Simulation summary

aqueous-phase Ge–H bond breaking induced by OH⁻ in the Ge(SiH3)3–H cluster representing SiGe, 3 extra explicit H2O, [etchant] = 1 M, direct route, no adduct by LC-ωPBE-D3(BJ)/SMD//B3LYP-D4 (remark: this method missed its lab check; ωB97M-V's barriers for Ge and SiGe are far above those from measured etch rates) => Gibbs energy barrier at 25 °C (largest rise from the reactants or any minimum reached first) 130.2 kJ/mol, log10 of the Eyring rate per bond in s⁻¹ (25 °C, 1 mol/L of etchant) -10.0
aqueous-phase scission of the germanium–silicon bond in Ge(SiH3)(OH)2-SiH3 (a molecular model for SiGe) by the HF2⁻ ion, 1 further explicit water, etchant at 1 mol/L, associative path by LC-ωPBE-D3(BJ)/SMD//B3LYP-D4 (remark: this method missed its lab check; rough, as its top isn't a saddle; with so few waters the separated reactants lie too high, so the etchant seems too reactive; ωB97M-V's barriers for Ge and SiGe are far above those from measured etch rates) => Gibbs energy barrier at 25 °C (largest rise from the reactants or any minimum reached first) 149.9 kJ/mol, log10 of the Eyring rate per bond in s⁻¹ (25 °C, 1 mol/L of etchant) -13.5
aqueous-phase scission of the silicon–oxygen bond in SiF3-OSiH3 (a molecular model for SiO2) by the HF2⁻ ion, 3 additional explicit water molecules, 1 M etchant, associative pathway, not the lowest path found by LC-ωPBE-D3(BJ)/SMD//B3LYP-D4 (remark: this method missed its lab check; rough, as a constrained structure stands in for a saddle) => Gibbs energy barrier at 25 °C (largest rise from the reactants or any minimum reached first) 33.4 kJ/mol
H2SO4-assisted Si(NH2)2(OH)-NHSiH3 + H2O reaction (aqueous Si–N cleavage, silicon nitride cluster model), 3 additional explicit water molecules, 1 M preassociated etchant, alternative associative pathway, not the lowest path found by LC-ωPBE-D3(BJ)/SMD//B3LYP-D4 (remark: this method missed its lab check; ωB97M-V's Si-N barriers are far below those from measured etch rates) => Gibbs energy barrier at 25 °C (largest rise from the reactants or any minimum reached first) 46.7 kJ/mol
aqueous oxidation of the Si-Si bond of SiH3-SiH3 (a cluster model of silicon) by H2O2, 3 more waters included explicitly, 1 mol dm⁻³ etchant, oxidation proceeds stepwise by r²SCAN-D4/SMD//B3LYP-D4 (remark: this method missed its lab check) => Gibbs energy barrier at 25 °C (largest rise from the reactants or any minimum reached first) 89.6 kJ/mol, log10 of the Eyring rate per bond in s⁻¹ (25 °C, 1 mol/L of etchant) -2.9
reaction of NH2OH, via its O atom, with the Ga2O3 cluster model Ga(OH)2(H2O)-OGa(OH)2(H2O) that breaks the Ga–O bond in aqueous solution, 3 additional explicit waters, etchant concentration 1 mol L⁻¹, via initial coordination of the entering ligand to the metal, not the lowest route located by LC-ωPBE-D3(BJ)/SMD//B3LYP-D4 (remark: this method missed its lab check; the metal has fewer neighbors than in many solids, so may react far more easily than its film; the metal may hold too few waters; ωB97M-V's barriers on metals are below measured ones; forms with a further bridge, which can be much lower, were left out) => Gibbs energy barrier at 25 °C (largest rise from the reactants or any minimum reached first) 43.9 kJ/mol
the aqueous cleavage of the Si-O bond of Si(OH)3-OTi(OH)3 (a cluster model of a silicate of Ti) by HF2⁻, 3 further explicit waters, etchant at 1 mol/L, associative path by PBE0-D3(BJ)/SMD//B3LYP-D4 (remark: this method missed its lab check; the metal has fewer neighbors than in many solids, so may react far more easily than its film; the metal may hold too few waters; forms with a further bridge, which can be much lower, were left out) => Gibbs energy barrier at 25 °C (largest rise from the reactants or any minimum reached first) 54.0 kJ/mol, log10 of the Eyring rate per bond in s⁻¹ (25 °C, 1 mol/L of etchant) 3.3
ethylenediamine-assisted hydrolysis of the Si–N bond in the silicon nitride cluster model Si(NHSiH3)3-NH2 in aqueous solution, 3 additional explicit water molecules, 1 M etchant, associative pathway, not the lowest path found by r²SCAN-D4/SMD//B3LYP-D4 (remark: this method missed its lab check; ωB97M-V's Si-N barriers are far below those from measured etch rates) => Gibbs energy barrier at 25 °C (largest rise from the reactants or any minimum reached first) 61.2 kJ/mol
oxidation of the Ge–Si bond in Ge(SiH3)(OH)2-SiH3 (a cluster model of SiGe) by aqueous H2O2 in the presence of HCl, 3 further explicit waters, etchant at 1 mol/L, its parts already together, an alternative to the lowest path found, multistep oxidation by PBE0-D3(BJ)/SMD//B3LYP-D4 (remark: this method missed its lab check; ωB97M-V's barriers for Ge and SiGe are far above those from measured etch rates) => Gibbs energy barrier at 25 °C (largest rise from the reactants or any minimum reached first) 87.2 kJ/mol
aqueous-phase scission of the germanium–oxygen bond in GeCl2(OH)-OGeH3 (a molecular model for GeO2) by the HF2⁻ ion, extra explicit waters: 3, etchant: 1 M, mechanism: associative by LC-ωPBE-D3(BJ)/SMD//B3LYP-D4 (remark: this method missed its lab check) => Gibbs energy barrier at 25 °C (largest rise from the reactants or any minimum reached first) 41.2 kJ/mol, log10 of the Eyring rate per bond in s⁻¹ (25 °C, 1 mol/L of etchant) 5.6
the aqueous cleavage of the Ge-Si bond of Ge(OH)2F-SiH3 (a cluster model of SiGe) by HF2⁻, 3 further explicit waters, etchant at 1 mol/L, associative path by LC-ωPBE-D3(BJ)/SMD//B3LYP-D4 (remark: this method missed its lab check; B3LYP-D4 and ωB97M-V disagree, so the saddle may be misplaced; ωB97M-V's barriers for Ge and SiGe are far above those from measured etch rates) => Gibbs energy barrier at 25 °C (largest rise from the reactants or any minimum reached first) 173.9 kJ/mol, log10 of the Eyring rate per bond in s⁻¹ (25 °C, 1 mol/L of etchant) -17.7
breaking of the Ge-O bond in a cluster model of SiGe, GeH2(SiH3)-OH, on reaction with H3PO4 in the aqueous phase, extra explicit waters: 3, etchant: 1 M, mechanism: associative by ωB97M-V/SMD//B3LYP-D4 (remark: this method missed its lab check) => Gibbs energy barrier at 25 °C (largest rise from the reactants or any minimum reached first) 46.4 kJ/mol, log10 of the Eyring rate per bond in s⁻¹ (25 °C, 1 mol/L of etchant) 4.7, log10 of the second-order Eyring rate constant per bond in L mol⁻¹ s⁻¹ (25 °C, dilute limit) 4.7
aqueous cleavage of the Si-C bond of Si(OH)3-CH2Cl (a cluster model of a low-k film, as made or after a plasma) by HF, extra explicit waters: 3, etchant: 1 M, mechanism: associative by ωB97M-V/C-PCM//B3LYP-D4 (remark: this method missed its lab check) => Gibbs energy barrier at 25 °C (largest rise from the reactants or any minimum reached first) 150.4 kJ/mol, log10 of the Eyring rate per bond in s⁻¹ (25 °C, 1 mol/L of etchant) -13.6
aqueous-phase scission of the tungsten–oxygen bond in WO2(OH)-OWO2OH (a molecular model for WO3) by the OH⁻ ion, hydrolysis in 1 M etchant with 4 extra explicit solvent waters by r²SCAN-D4/SMD//B3LYP-D4 (remark: this method missed its lab check; the metal has fewer neighbors than in many solids, so may react far more easily than its film; the metal may hold too few waters; ωB97M-V's barriers on metals are below measured ones; forms with a further bridge, which can be much lower, were left out) => Gibbs energy barrier at 25 °C (largest rise from the reactants or any minimum reached first) 40.7 kJ/mol, log10 of the Eyring rate per bond in s⁻¹ (25 °C, 1 mol/L of etchant) 5.7
breaking of the Si-O bond in a cluster model of SiO2, Si(OSiH3)(OH)2-OSiH3, on reaction with H3PO4 in the aqueous phase, 3 additional explicit water molecules, 1 M etchant, associative pathway, not the lowest path found by LC-ωPBE-D3(BJ)/SMD//B3LYP-D4 (remark: this method missed its lab check) => Gibbs energy barrier at 25 °C (largest rise from the reactants or any minimum reached first) 76.9 kJ/mol
breaking of the Sc-O bond in a cluster model of Sc2O3, Sc(OH)F(H2O)-OSc(OH)2(H2O), on reaction with F⁻ in the aqueous phase, 3 additional explicit waters, etchant concentration 1 mol L⁻¹, via initial coordination of the entering ligand to the metal, not the lowest route located by ωB97M-V/C-PCM//B3LYP-D4 (remark: this method missed its lab check; the metal has fewer neighbors than in many solids, so may react far more easily than its film; the metal may hold too few waters; ωB97M-V's barriers on metals are below measured ones; forms with a further bridge, which can be much lower, were left out) => Gibbs energy barrier at 25 °C (largest rise from the reactants or any minimum reached first) 53.4 kJ/mol